Calculated properties

- Sr₂BiSbO₂Te₃ [Cm, #8]: HSE energy relative to the composition-weighted average of Sr₂Bi₂O₂Te₃ and Sr₂Sb₂O₂Te₃ in their C2/m forms -0.414 meV/atom